DFT results

Q: What does HSE06 give for SrAgSbSe3 (P21/m)?
A: The CBM effective mass is 0.24 m_0.

Q: What does HSE06 give for nickel at the palladium position in a sheet of FePd$_{2}$O$_{6}$ (1 of 8 replaced) (remark: doubtful: it includes the strain energy of another functional's geometry)?
A: The substitution energy E$_{sub}$ is -1.96 eV.

Task: estimate the r2SCAN result for vanadium at the hafnium position (11-fold site) in Hf$_{3}$NbAl$_{2}$ (#164) (1 of 18 replaced).
Answer: lattice parameter a 4.764 Å, lattice parameter c 5.752 Å, mean distance between the dopant and its 11 nearest neighbours 2.905 Å and ΔV$_{atom}$/V$_{atom}$ -1.086 %

Q: What does PBEsol give for ordered Mg$_{0.5}$Hg$_{0.5}$O (#15) (remark: without LO-TO splitting)?
A: The maximum zone-center phonon frequency (no LO-TO splitting) is 630 cm⁻¹.

Q: What does HSE06 give for Ba$_{3}$Zn$_{2}$Sn$_{2}$ (#12)?
A: The density of states N(E) averaged over approximately E$_{F}$ ± 0.4 eV is 0.442 states/eV per atom.

Q: What does HISS give for cobalt at the chromium position (site 2 of 3) in dichromium triselenide (#163) (1 of 16 replaced) (remark: doubtful: the result may owe much to the strain of another method's geometry)?
A: The cell spin magnetic moment is 45 μB.

Q: What does HSE06 give for Ba$_{2}$AlBiO$_{6}$ (#225)?
A: The mean atomic volume is 13.3 Å³/atom.

Task: estimate the MACE-MPA-0 (machine-learned potential) result for oxygen at the nitrogen position in Ca$_{4}$Sn$_{2}$N (#141) (1 of 4 replaced).
Answer: substitution energy E$_{sub}$ -3.47 eV

Task: estimate the SCAN+rVV10 result for the NbPd (101) surface (#123) (d$_{slab}$ = 13.8 Å).
Answer: work function φ 4.79 eV

Q: What does HSE06 give for Cs$_{2}$MgBr$_{4}$ (#139)?
A: The calculated VBM–CBM gap is 4.89 eV.

Q: What does HSE06 give for a Si dopant on a P site in CsTaP2O8 (C2/m, No. 12) (1 in 6)?
A: The lattice parameter a is 8.928 Å, the unit-cell parameter b is 5.273 Å, the lattice parameter c is 8.956 Å, the mean distance between the dopant and its 4 nearest neighbours is 1.620 Å and the ΔV$_{atom}$/V$_{atom}$ is 0.616 %.

Task: estimate the LDA result for the SnBiSe$_{3}$ (010) surface (#11) (d$_{slab}$ = 8.1 Å).
Answer: valence band maximum below the vacuum level 5.19 eV

Task: estimate the PBEsol result for the (111) surface of WIr3 (Pm-3m) (6.7 Å film).
Answer: calculated VBM–CBM gap 0.00 eV

Q: What does PBEsol give for a neutral O vacancy (site 2 of 3) in Mn3TeO8 (C2/m) (36-atom cell) (remark: not the ground state; doubtful: the cell isn't fully relaxed)?
A: The density of states N(E) averaged over approximately E$_{F}$ ± 0.4 eV is 0.329 states/eV per atom, the spin polarization near E$_{F}$ is -2.11 %, the cell spin magnetic moment is 28.95 μB and the maximum site-projected spin moment is 3.208 μB.

Task: estimate the r2SCAN result for the (11-20) surface of Ba2PI (R-3m) (9.4 Å film).
Answer: EA 1.48 eV

Q: What does r2SCAN+rVV10 give for zirconium at the lutetium position in LiLuPdGe (#216) (1 of 8 replaced) (remark: doubtful)?
A: The substitution energy E$_{sub}$ is 0.90 eV.

Task: estimate the LDA result for the magnesium indium selenide (101) surface (#121) (d$_{slab}$ = 20.7 Å) (remark: doubtful: it includes the strain energy of another functional's geometry).
Answer: surface formation energy 0.54 J/m²

Task: estimate the PBEsol result for a 2D slab of W$_{3}$MoS$_{4}$Te$_{4}$.
Answer: valence band maximum below the vacuum level 5.04 eV

Task: estimate the SCAN+rVV10 result for niobium at the vanadium position in CaVO$_{2}$ (#12) (1 of 8 replaced).
Answer: maximum site-projected spin moment 2.461 μB

Experiment gives undoped ZnO (zinc blende, F-43m) a band gap of 3.27 eV.
Task: estimate the WC result for Sn substituting for Zn in ZnO (F-43m) (1 in 16).
Answer: calculated largest E$_{g}$ near the Fermi energy 0.977 eV and calculated electronic gap between occupied and empty levels 0.977 eV

Q: What does r2SCAN give for CoCuInSb (#31)?
A: The incompressibility is 113 GPa.

Q: What does PET-OMat-S (machine-learned potential) give for substitutional lead in metallic rhodium (1 of 27 replaced)?
A: The substitution energy E$_{sub}$ is 1.10 eV.

Q: What does GAM give for Hg$_{7}$ZnAsTe$_{7}$ (#8) (distant dopant pair) (remark: doubtful: it includes the strain energy of another functional's geometry)?
A: The binding energy E$_{b}$ of the defect pair (negative for attraction) is 0.047 eV.

Q: What does MACE-MPA-0 (machine-learned potential) give for CaMg$_{5}$Sn$_{6}$ (#12) (remark: doubtful; without LO-TO splitting)?
A: The maximum zone-center phonon frequency (no LO-TO splitting) is 190 cm⁻¹.